{"formula": "Ru2PSb", "sg": "Pmn21", "case": "(100) surface, 7.9 Å film", "xc": "r²SCAN", "average DOS within approximately ±0.2 eV of the Fermi level [states/eV per atom]": 0.708}
{"formula": "rock-salt manganese(II) oxide (0 0 1)", "case": "film thickness 4.3 Å", "xc": "GGA-PBEsol", "remark": "not the ground state", "average DOS within approximately ±0.2 eV of the Fermi level [states/eV per atom]": 0.354, "spin polarization near E_F [%]": -13.20, "largest atomic spin magnetic moment [μ_B]": 4.274}
{"formula": "cubic FeAl (1 1 0)", "sg": "Pm-3m, No. 221", "case": "film thickness 4.0 Å", "xc": "GGA-PBE", "average DOS within approximately ±0.2 eV of the Fermi level [states/eV per atom]": 1.014, "spin polarization near E_F [%]": -47.24, "largest atomic spin magnetic moment [μ_B]": 2.133}
{"formula": "PdNiGeSi", "sg": "Pmn21", "case": "(100) surface, 6.7 Å film", "xc": "GGA-PBE", "average DOS within approximately ±0.2 eV of the Fermi level [states/eV per atom]": 0.398}
{"formula": "trigonal vanadium disulfide (VS₂)", "sg": "P-3m1, No. 164", "case": "2D sheet, 1-layer-thick film", "xc": "LDA (VWN)", "average DOS within approximately ±0.2 eV of the Fermi level [states/eV per atom]": 0.789}
{"formula": "niobium (Nb)", "case": "(0 0 1)-oriented surface, film thickness 4.9 Å", "xc": "GGA-PBE", "average DOS within approximately ±0.2 eV of the Fermi level [states/eV per atom]": 0.927}
{"formula": "HfZrNbN3", "sg": "P3m1", "xc": "GGA-PBEsol", "average DOS within approximately ±0.2 eV of the Fermi level [states/eV per atom]": 0.342, "Hill-averaged shear modulus G_H [GPa]": 167.4, "VRH Young's modulus [GPa]": 421.5, "elastic stiffness constant C11 [GPa]": 498.6, "elastic stiffness constant C12 [GPa]": 158.3, "elastic stiffness constant C13 [GPa]": 214.8}
{"formula": "orthorhombic ordered Ta₀.₂₅Nb₀.₇₅N (1 0 0)", "sg": "Imm2, No. 44", "case": "film thickness 5.9 Å", "xc": "GGA-PBEsol", "average DOS within approximately ±0.2 eV of the Fermi level [states/eV per atom]": 0.632}
{"formula": "hexagonal diamond tin (0001)", "sg": "P6₃/mmc, No. 194", "case": "H-capped slab of thickness 15.4 Å", "xc": "GGA-PBE", "average DOS within approximately ±0.2 eV of the Fermi level [states/eV per atom]": 0.025, "excess energy per unit surface area vs. the bulk and free H₂ molecules [J/m^2]": 0.357}
{"formula": "AuZnGa", "case": "(10-10) film, about 12 Å thick (on the ordered crystal's own axes)", "xc": "vdW-DF2", "average DOS within approximately ±0.2 eV of the Fermi level [states/eV per atom]": 0.362}
{"formula": "orthorhombic VTiSi₄", "sg": "F222, No. 22", "xc": "GGA-PBEsol", "average DOS within approximately ±0.2 eV of the Fermi level [states/eV per atom]": 0.325}
{"formula": "rhombohedral ReW₃ (0001)", "sg": "R-3m, No. 166", "case": "film thickness 3.6 Å", "xc": "r²SCAN", "average DOS within approximately ±0.2 eV of the Fermi level [states/eV per atom]": 1.173}
{"formula": "Ni2Al5", "sg": "C2/m", "xc": "LDA", "average DOS within approximately ±0.2 eV of the Fermi level [states/eV per atom]": 0.358}
{"formula": "monoclinic titanium aluminide (TiAl)", "sg": "C2/m, No. 12", "case": "(0 0 1)-oriented surface, film thickness 4.3 Å", "xc": "GGA-PBEsol", "average DOS within approximately ±0.2 eV of the Fermi level [states/eV per atom]": 1.448}
{"formula": "CsCl-type AgSc (1 1 0)", "case": "film thickness 9.7 Å", "xc": "LDA", "average DOS within approximately ±0.2 eV of the Fermi level [states/eV per atom]": 1.107}
{"formula": "zinc-blende BiTl", "xc": "LDA", "average DOS within approximately ±0.2 eV of the Fermi level [states/eV per atom]": 0.282, "avg. Fermi velocity v_F [10⁵ m/s]": 6.817}
{"formula": "NiAs-type MoN", "sg": "P63/mmc", "case": "(10-10) surface, 7.5 Å film", "xc": "GGA-PBE", "average DOS within approximately ±0.2 eV of the Fermi level [states/eV per atom]": 0.872}
{"formula": "tungsten (W)", "xc": "r²SCAN", "average DOS within approximately ±0.2 eV of the Fermi level [states/eV per atom]": 0.394, "avg. Fermi velocity v_F [10⁵ m/s]": 8.687}
{"formula": "Zr2AlN", "sg": "P63/mmc", "case": "(10-10) surface, 8.5 Å film", "xc": "r²SCAN", "average DOS within approximately ±0.2 eV of the Fermi level [states/eV per atom]": 0.674}
{"formula": "tetragonal ordered InTe₀.₅Se₀.₅ (1 1 0)", "sg": "P4/mmm, No. 123", "case": "film thickness 15.3 Å", "xc": "AM05", "average DOS within approximately ±0.2 eV of the Fermi level [states/eV per atom]": 0.516}
{"formula": "orthorhombic ordered Zr₀.₅Ti₀.₅Si (1 0 0)", "sg": "Pmn2₁, No. 31", "case": "film thickness 3.7 Å", "xc": "LDA", "average DOS within approximately ±0.2 eV of the Fermi level [states/eV per atom]": 0.752}
{"formula": "PtAu", "sg": "P-6m2", "case": "(11-20) surface, 8.3 Å film", "xc": "GGA-PBEsol", "average DOS within approximately ±0.2 eV of the Fermi level [states/eV per atom]": 0.797}
{"formula": "hexagonal manganese antimonide (MnSb)", "sg": "P6₃/mmc, No. 194", "xc": "vdW-DF2", "average DOS within approximately ±0.2 eV of the Fermi level [states/eV per atom]": 0.729, "avg. Fermi velocity v_F [10⁵ m/s]": 3.791, "spin polarization near E_F [%]": -26.65, "largest atomic spin magnetic moment [μ_B]": 3.186, "lab value": "ordered moment = 3.3 μB (powder, for Mn, 293 K, form factor extrapolated to H = 0, neutron diffraction)"}
{"formula": "orthorhombic CoIr₂", "sg": "Immm, No. 71", "xc": "GGA-PBE", "average DOS within approximately ±0.2 eV of the Fermi level [states/eV per atom]": 1.113, "avg. Fermi velocity v_F [10⁵ m/s]": 4.078, "spin polarization near E_F [%]": -5.29, "largest atomic spin magnetic moment [μ_B]": 0.787}
{"formula": "cubic palladium monosilicide (PdSi)", "sg": "P2₁3, No. 198", "case": "(0 0 1)-oriented surface, film thickness 7.3 Å", "xc": "GGA-PBEsol", "average DOS within approximately ±0.2 eV of the Fermi level [states/eV per atom]": 0.325}
{"formula": "Hf3ZrN4", "sg": "Imm2", "case": "(100) surface, 4.8 Å film", "xc": "GGA-PBE", "average DOS within approximately ±0.2 eV of the Fermi level [states/eV per atom]": 0.658}
{"formula": "tantalum disilicide (TaSi₂)", "case": "film with its surfaces parallel to the (001) planes, with a thickness of about 8 Å", "xc": "GGA-PBEsol", "average DOS within approximately ±0.2 eV of the Fermi level [states/eV per atom]": 0.389}
{"formula": "CaMnCoP2", "sg": "I-4m2", "xc": "rev-vdW-DF2", "average DOS within approximately ±0.2 eV of the Fermi level [states/eV per atom]": 0.427}
{"formula": "zinc-blende Sn₀.₅Ge₀.₅", "xc": "AM05", "remark": "doubtful", "average DOS within approximately ±0.2 eV of the Fermi level [states/eV per atom]": 0.037}
{"formula": "trigonal titanium disulfide (TiS₂)", "sg": "P-3m1, No. 164", "case": "2D sheet, 1-layer-thick film", "xc": "LDA", "remark": "doubtful", "average DOS within approximately ±0.2 eV of the Fermi level [states/eV per atom]": 0.181}
{"formula": "orthorhombic CoFeMn", "sg": "Fmm2, No. 42", "xc": "GGA-PBE", "average DOS within approximately ±0.2 eV of the Fermi level [states/eV per atom]": 1.412, "avg. Fermi velocity v_F [10⁵ m/s]": 2.452, "spin polarization near E_F [%]": 18.31, "largest atomic spin magnetic moment [μ_B]": 2.289}
{"formula": "tetragonal Sn₂AgLi₂", "sg": "I4₁/amd, No. 141", "xc": "PBE+D3(BJ)", "average DOS within approximately ±0.2 eV of the Fermi level [states/eV per atom]": 0.243}